* O at the Σ5 (001) twist boundary in face-centred cubic Ir, one solute atom per 0.74 nm²: DFT (PBEsol) (remark: the same calculation in r2SCAN missed its lab check) solute binding energy at the most stable site relative to a substitutional site in bulk Ir, negative if bound -1.49 eV